Simulation summary

1. yttrium tantalum oxide YTaO₄ (P2₁), (001) facet, t_film = 10.8 Å: DFT (PBE) surface energy per unit area 1.67 J/m^2